Computed values

Pt8Ge (I4/mmm) by HSE06 → D(E) averaged from about 0.2 eV below to about 0.2 eV above EF 0.760 states/eV per atom